We ran GGA-PBE on NiFe2Co3 in Pmm2, orthorhombic and found that its net magnetic moment μ is 1.8 μ_B/atom. When wolframite-type nickel tungsten oxide(001) surface (thickness t = 7.4 Å) is calculated with LAK, the net magnetic moment μ is 0.3 μ_B/atom. We ran GGA-PBE on Co4SiGe in Pmc2_1, orthorhombic and found that its net magnetic moment μ is 0.2 μ_B/atom. When L12 Fe3Al is calculated with GGA-PBEsol, the net magnetic moment μ is 1.7 μ_B/atom. In the lab, Fe3Al (Fm-3m) shows a saturation moment per atom of 1.3 μB.